[r2SCAN+rVV10] NbVO5 (Pnma, No. 62), Ru substitutional on vanadium (Ru_{V}), on 1 of 4 sublattice sites: total spin moment per cell = 1 μ_B, largest on-site spin moment = 0.456 μ_B